1. fluorine incorporated in place of oxygen in the amorphous Ga2O3 network, at an O site originally bonded to Ga at 1.85 Å, Ga at 1.85 Å, Ga at 1.96 Å: r²SCAN (remark: a learned potential made the glass; not checked against measurements; one site in one model) incorporation energy of ½F2 into the O vacancy (initial charge 0, final charge +1, Fermi energy at the CBM, negative if exothermic) -4.46 eV, incorporation energy of ½F2 into the O vacancy (initial charge +2, final charge +1, Fermi energy at the CBM, negative if exothermic) -5.24 eV
2. N occupying the oxygen site in amorphous 1:1:2 In-Ga-Zn oxide, mean over 4 sites with 2 Ga + 1 Zn around the replaced O: HSE06 (remark: a learned potential made the glass; not checked against measurements, and a related check on crystals missed) incorporation energy of ½N2 into the O vacancy (initial charge 0, final charge -1, Fermi energy at the CBM, negative if exothermic) -0.09 eV
3. N occupying the oxygen site in amorphous 3:2:1 In-Ga-Zn oxide, at an O site originally bonded to Ga at 1.85 Å, Ga at 1.97 Å, In at 2.25 Å, In at 2.63 Å: DD-PBE0 (remark: a learned potential made the glass; not checked against measurements, and a related check on crystals missed; one site in one model; includes a lasting rearrangement of the glass) incorporation energy of ½N2 into the O vacancy (initial charge 0, final charge -1, Fermi energy at the CBM, negative if exothermic) -0.74 eV, incorporation energy of ½N2 into the O vacancy (initial charge +2, final charge -1, Fermi energy at the CBM, negative if exothermic) -1.22 eV
4. fluorine substituting for oxygen in amorphous InGaZnO4 with a low density of 4.75 g/cm³, mean over sites: r²SCAN (remark: a learned potential made the glass; not checked against measurements; the sites that gave a value needn't be typical) incorporation energy of ½F2 into the O vacancy (initial charge +2, final charge +1, Fermi energy at the CBM, negative if exothermic) -4.92 eV
5. N on O's site in amorphous In-Ga oxide (In:Ga = 2:1), at an O site originally bonded to In at 2.08 Å, In at 2.14 Å, In at 2.15 Å, In at 2.40 Å: DD-PBE0 (remark: a learned potential made the glass; not checked against measurements, and a related check on crystals missed; one site in one model) incorporation energy of ½N2 into the O vacancy (initial charge 0, final charge -1, Fermi energy at the CBM, negative if exothermic) 0.51 eV, incorporation energy of ½N2 into the O vacancy (initial charge +2, final charge -1, Fermi energy at the CBM, negative if exothermic) 0.19 eV
6. O-site F in amorphous In-Zn mixed oxide ([In]:[Zn] = 5:1), at an O site originally bonded to Zn at 1.86 Å, Zn at 1.98 Å, In at 2.04 Å: DD-PBE0 (remark: a learned potential made the glass; not checked against measurements; one site in one model) incorporation energy of ½F2 into the O vacancy (initial charge 0, final charge +1, Fermi energy at the CBM, negative if exothermic) -3.47 eV, incorporation energy of ½F2 into the O vacancy (initial charge +2, final charge +1, Fermi energy at the CBM, negative if exothermic) -4.66 eV
7. N occupying the oxygen site in amorphous 10:1:1 In-Ga-Zn oxide, at an O site originally bonded to In at 2.11 Å, In at 2.18 Å, In at 2.20 Å, In at 2.44 Å: r²SCAN (remark: a learned potential made the glass; not checked against measurements, and a related check on crystals missed; one site in one model) incorporation energy of ½N2 into the O vacancy (initial charge 0, final charge -1, Fermi energy at the CBM, negative if exothermic) 1.06 eV, incorporation energy of ½N2 into the O vacancy (initial charge +2, final charge -1, Fermi energy at the CBM, negative if exothermic) 1.97 eV
8. fluorine incorporated in place of oxygen in the amorphous In2O3 network, at an O site originally bonded to In at 2.12 Å, In at 2.13 Å, In at 2.26 Å, In at 2.36 Å: HSE06 (relaxed in HSE06) (remark: a learned potential made the glass; not checked against measurements; one site in one model) incorporation energy of ½F2 into the O vacancy (initial charge 0, final charge +1, Fermi energy at the CBM, negative if exothermic) -4.63 eV, incorporation energy of ½F2 into the O vacancy (initial charge +2, final charge +1, Fermi energy at the CBM, negative if exothermic) -4.22 eV
9. O-site N in amorphous In-Zn mixed oxide ([In]:[Zn] = 2:1), at an O site originally bonded to Zn at 2.09 Å, In at 2.15 Å, In at 2.17 Å, In at 2.21 Å: DD-PBE0 (remark: a learned potential made the glass; not checked against measurements, and a related check on crystals missed; one site in one model) incorporation energy of ½N2 into the O vacancy (initial charge +2, final charge -1, Fermi energy at the CBM, negative if exothermic) 0.44 eV
10. O-site N in amorphous In-Ga mixed oxide ([In]:[Ga] = 1:5), at an O site originally bonded to Ga at 1.84 Å, Ga at 1.84 Å, Ga at 1.92 Å: HISS (remark: a learned potential made the glass; not checked against measurements, and a related check on crystals missed; one site in one model) incorporation energy of ½N2 into the O vacancy (initial charge 0, final charge -1, Fermi energy at the CBM, negative if exothermic) -1.84 eV, incorporation energy of ½N2 into the O vacancy (initial charge +2, final charge -1, Fermi energy at the CBM, negative if exothermic) -4.55 eV
11. Cl occupying the oxygen site in amorphous 3:1:1 In-Ga-Zn oxide, at an O site originally bonded to Zn at 1.96 Å, Zn at 2.06 Å, In at 2.08 Å, Zn at 2.14 Å: r²SCAN (remark: a learned potential made the glass; not checked against measurements; one site in one model) incorporation energy of ½Cl2 into the O vacancy (initial charge 0, final charge +1, Fermi energy at the CBM, negative if exothermic) -2.30 eV, incorporation energy of ½Cl2 into the O vacancy (initial charge +2, final charge +1, Fermi energy at the CBM, negative if exothermic) -1.96 eV
12. N on O's site in amorphous In-Ga oxide (In:Ga = 1:2), at an O site originally bonded to Ga at 1.84 Å, In at 2.11 Å, In at 2.19 Å: HSE06 (relaxed in HSE06) (remark: a learned potential made the glass; not checked against measurements, and a related check on crystals missed; one site in one model) incorporation energy of ½N2 into the O vacancy (initial charge 0, final charge -1, Fermi energy at the CBM, negative if exothermic) -0.01 eV, incorporation energy of ½N2 into the O vacancy (initial charge +2, final charge -1, Fermi energy at the CBM, negative if exothermic) -1.53 eV